Computed values

[r2SCAN molecular dynamics] initially bare TiN(100), with N replaced by 3 F at 1.4 per nm², recoil ejection of TiF2 from the surface, Ti at z_top − 1.79 Å (z_top = highest atom), TiF2 kicked as one unit along the outward normal with its shared ligands, bonded to the surface via 4 Ti-N and 4 F-Ti, A = 0.71 nm², T = 0 K, 9.158 eV recoil, single trajectory: peak restoring force F_max on TiF2 = 4.40 eV/Å, outward normal displacement Δz of TiF2 at the force maximum = 1.18 Å, TiF2 exit angle relative to the normal as it clears the surface = 44 degrees, surface-parallel component of the TiF2 translational energy at escape = 0.66 eV, internal (rotational + vibrational) kinetic energy of the ejected TiF2 as it comes clear = 0.24 eV, instantaneous kinetic energy of the substrate atoms as the TiF2 breaks clear = 0.83 eV